DFT results

Task: estimate the r²SCAN result for RuFeMgP2 (No. 119).
Answer: E_f -0.5 eV atom⁻¹

Q: What does r2SCAN+rVV10 give for Rh3PtSe8 (No. 12)?
A: The E_f is -0.5 eV atom⁻¹.

Task: estimate the r²SCAN result for cubic perovskite HgCsF3.
Answer: E_f -2.2 eV atom⁻¹

Task: estimate the r2SCAN+rVV10 result for Ge3S2Cl2 (No. 12).
Answer: E_f -0.5 eV atom⁻¹

Task: estimate the r²SCAN result for Pb2OClF (Cmme).
Answer: E_f -1.8 eV atom⁻¹

Q: What does r²SCAN give for Au2Ag9Cu (No. 2)?
A: The E_f is 0.0 eV atom⁻¹.

Q: What does r²SCAN give for La2Pd4GeSb3 (P-4m2)?
A: The E_f is -0.9 eV atom⁻¹.

Q: What does r²SCAN give for Al5NiHf (No. 123)?
A: The E_f is -0.5 eV atom⁻¹.

Q: What does r2SCAN+rVV10 give for MoCu2Te4 (No. 121)?
A: The E_f is -0.1 eV atom⁻¹.

Q: What does r²SCAN give for Cd2SrO3 (No. 71)?
A: The E_f is -1.8 eV atom⁻¹.

Q: What does r2SCAN+rVV10 give for TaMnTe2 (No. 64)?
A: The E_f is -0.3 eV atom⁻¹.

Q: What does r²SCAN give for full-Heusler Co2ZrGa (Fm-3m)?
A: The E_f is -0.4 eV atom⁻¹.